Calculated properties

At the r2SCAN+D4 level, monoclinic lanthanum bismuth selenide (LaBiSe3) in No. 11 shows a formation enthalpy of -1.3 eV/atom.